Calculated properties

formula & symmetry & functional & remark & formation energy [eV/atom] \\
\hline
Be$_2$ZnF$_6$ & C222 & GGA-PBEsol & - & -2.89 \\
WSSe & P$\bar{3}$m1 & r²SCAN+rVV10 & doubtful: it includes the strain energy of another functional's geometry & -0.77 \\